CsRbH2Te2 (P21/m) (2 + 2 superlattice) was studied in TM, where its hole mass (harmonic mean over directions) equals 0.701 m_e.
Within DFT (LDA), BaSrMg2P2H2 (P3m1) (2 + 2 superlattice) is found to have a hole mass (harmonic mean over directions) of 0.543 m_e.
HfFeIrAl intermetallic (F-43m, cubic) was studied in v2-sregTM, where its hole mass (harmonic mean over directions) equals 0.251 m_e.
the cesium manganese cadmium bromide Cs2MnCdBr6 (P-6m2, hexagonal) (superlattice period 2 + 2) was studied in LDA+U (remark: not the ground state; doubtful), where its hole mass (harmonic mean over directions) equals 0.915 m_e.
Within DFT (r2SCAN), Cs2Tl2NiPdSe4 (Pmn21) (2 + 2 superlattice) (remark: doubtful) is found to have a hole mass (harmonic mean over directions) of 1.788 m_e.
Within hybrid DFT (HSE06), SnGeS4 (P2221) (2 + 2 superlattice) is found to have a hole mass (harmonic mean over directions) of 0.719 m_e.
Within hybrid DFT (HSE06), K2AlInSb2 (P2/m) (2 + 2 superlattice) is found to have a hole mass (harmonic mean over directions) of 0.460 m_e.
the scandium niobium nitride ScNbN2 (R3m, rhombohedral) was studied in hybrid DFT (HSE06), where its hole mass (harmonic mean over directions) equals 0.114 m_e.
LiCuAl2Se2S2 (P-4, tetragonal) (superlattice period 2 + 2) was studied in DFT (r2SCAN) (remark: doubtful), where its hole mass (harmonic mean over directions) equals 1.381 m_e.
wolframite-type MgWO4 (P2/c) was studied in HISS, where its hole mass (harmonic mean over directions) equals 2.274 m_e.
KAgBr2 (Pmmn) (2 + 2 superlattice) was studied in DFT (LDA) (remark: doubtful), where its hole mass (harmonic mean over directions) equals 1.024 m_e.
RbScSeS (Pm) (1 + 1 superlattice) was studied in DFT-PBEsol (remark: doubtful), where its hole mass (harmonic mean over directions) equals 0.453 m_e.
Ca2CdZnSe2S2 (Pmm2, orthorhombic) (superlattice period 1 + 1) was studied in DFT (r2SCAN) (remark: doubtful), where its hole mass (harmonic mean over directions) equals 1.969 m_e.
Within WC, ScSF (P4/nmm, tetragonal) is found to have a hole mass (harmonic mean over directions) of 0.501 m_e.
Within DFT-PBEsol, Rb2ZrI3Br3 (R-3m) (2 + 2 superlattice) (remark: doubtful) is found to have a hole mass (harmonic mean over directions) of 0.743 m_e.
the scandium indium nitride ScInN2 (P-4m2, tetragonal) (superlattice period 1 + 1) was studied in TPSS, where its hole mass (harmonic mean over directions) equals 1.144 m_e.
Within DFT (r2SCAN), Cs2Pb2AsP (R3m, rhombohedral) (superlattice period 1 + 1) is found to have a hole mass (harmonic mean over directions) of 0.483 m_e.
Within DFT (r2SCAN), HfSiO4 (I41/amd) is found to have a hole mass (harmonic mean over directions) of 2.287 m_e.
Within BLYP, the aluminum vanadium oxide AlVO4 (Fd-3m, cubic) is found to have a hole mass (harmonic mean over directions) of 1.443 m_e.
the cesium gadolinium selenide CsGdSe2 (R-3m, rhombohedral) was studied in DFT (r2SCAN), where its hole mass (harmonic mean over directions) equals 0.431 m_e and its largest spin moment on one atom equals 6.772 μB.
Within DFT-PBEsol, the magnesium lead tin selenide MgPb2SnSe4 (C2/m, monoclinic) (remark: doubtful: the gap is so narrow that the bands may be inverted) is found to have a hole mass (harmonic mean over directions) of 0.144 m_e.
Within DFT (LDA), SnPbSb2O4ICl (Cm, monoclinic) (superlattice period 2 + 2) is found to have a hole mass (harmonic mean over directions) of 1.184 m_e.
Within MVS, PbTlSeBr (R3m, rhombohedral) is found to have a hole mass (harmonic mean over directions) of 0.317 m_e.
MgSnPAs (Cc, monoclinic) was studied in MS-B86bl, where its hole mass (harmonic mean over directions) equals 0.252 m_e.
Within hybrid DFT (HSE06), chalcopyrite CdSiAs2 is found to have a hole mass (harmonic mean over directions) of 0.181 m_e.
the sodium lithium scandium sulfide NaLiSc2S4 (P3m1, trigonal) (superlattice period 2 + 2) was studied in DFT (r2SCAN), where its hole mass (harmonic mean over directions) equals 0.544 m_e and its median energy of the optical transitions equals 5.511 eV.
Within mBJ, the potassium zinc cadmium fluoride K2ZnCdF6 (P4/mmm, tetragonal) (superlattice period 1 + 1) (remark: doubtful) is found to have a hole mass (harmonic mean over directions) of 1.488 m_e.
the magnesium mercury sulfide MgHgS2 (I-42d, tetragonal) was studied in DFT-PBEsol, where its hole mass (harmonic mean over directions) equals 0.462 m_e.
Within r2SCAN+D3(BJ), ZnCN2 (R-3m, rhombohedral) (remark: doubtful) is found to have a hole mass (harmonic mean over directions) of 0.881 m_e.
the potassium tantalum niobium oxide K2TaNbO6 (R3m, rhombohedral) (superlattice period 1 + 1) was studied in DFT-PBEsol (remark: doubtful), where its hole mass (harmonic mean over directions) equals 1.453 m_e.
Within DFT-PBEsol, the strontium gallium niobium oxide Sr2GaNbO6 (Fm-3m, cubic) is found to have a hole mass (harmonic mean over directions) of 1.180 m_e.
Within hybrid DFT (HSE06), CuAgP2N4 (P2221, orthorhombic) (superlattice period 2 + 2) (remark: doubtful) is found to have a hole mass (harmonic mean over directions) of 2.675 m_e.